Computed values

crystal & symmetry & method & enthalpy of formation [eV atom⁻¹] \\
\hline
MgCdZn3O5 & Imm2 & SOGGA & -1.55 \\
HfCu3S4 & P-43m & MACE-MPA-0 (machine-learned potential) & -0.65 \\